Calculated properties

InGaZnO4 (amorphous), Zn atom (bonded to 5 O; to 4 O without the defect; 2.69 Å from the defect) at interstitial H (charge -1; as a hydroxyl; nearest metals Zn at 2.3 Å, Ga at 2.4 Å, Zn at 2.6 Å, Ga at 2.7 Å and Zn at 2.7 Å) by HSE06 on r²SCAN geometries (remark: such values missed their lab check; a learned potential made the glass; the structure isn't a minimum in HSE06; it may ionize in a larger cell; metals trap two of the electrons, and in HSE06 such forms are almost never as stable as charge +1; includes a lasting rearrangement of the glass; the sign means little, as η is near 1) -> ⁶⁷Zn quadrupole coupling C_Q (eQV_zz/h) -16.5 MHz